First-principles data

Q: What does r2SCAN on HSE06 geometries give for interstitial Al in α-Al2O3 [R-3c] (charge -2, spin 1/2, about C3 symmetry, nucleus: Al with 6 O at 2.00 to 2.14 Å, 2.41 Å from the atom with the most spin) (remark: the state is in doubt)?
A: The ²⁷Al nuclear quadrupole coupling constant (NQCC) is -13.5 MHz and the ∫(ρ↑ − ρ↓) dV over the atom's Voronoi cell is 0.014 electrons.

Task: estimate the r2SCAN on HSE06 geometries result for antisite nitrogen on the aluminum sublattice in wurtzite AlN (charge +3, spin 1/2, about Cs symmetry, nucleus: Al with 4 N at 1.87 to 1.91 Å, 1.91 Å from the atom with the most spin).
Answer: ²⁷Al nuclear quadrupole coupling constant (NQCC) 5.26 MHz and ∫(ρ↑ − ρ↓) dV over the atom's Voronoi cell 0.000 electrons